| Compound | Method | Remark | Conduction offset (film less substrate) [eV] |
|---|---|---|---|
| Lu₂WO₆(001) [P2/c]/PbSe(110) [Fm-3m] heterointerface | r2SCAN+rVV10 with HSE06 band edges | this method missed its lab check | 1.25 |